First-principles data

tetragonal nickel tantalum oxide (NiTaO4) [I41md], (110) surface, 7.0 Å thin film
functional: r2SCAN+rVV10
ionization potential: 7.7 eV